First-principles data

At the PBEsol level, In3P2Sb (P-4m2) shows a bulk modulus B of 57 GPa.

At the PBEsol level, V4GaGeC2 (P-6m2, hexagonal) shows a bulk modulus B of 196 GPa.

At the PBEsol level, Au2Zn (Cmc21, orthorhombic) shows a bulk modulus B of 137 GPa.

According to MACE-MPA-0 (machine-learned potential), MgPtPdSi (Pmmm, orthorhombic) has a bulk modulus B of 148 GPa.

According to PET-MAD-S 1.6 (machine-learned potential), LiZrRhSn (F-43m, cubic) has a bulk modulus B of 119 GPa.

According to LDA, Sn2P2Te5 (P-3m1) has a bulk modulus B of 50 GPa.

According to MACE-MPA-0 (machine-learned potential), L12 AuNi3 has a bulk modulus B of 173 GPa.

According to MACE-MPA-0 (machine-learned potential), Ir3Ni (R-3m, rhombohedral) has a bulk modulus B of 343 GPa.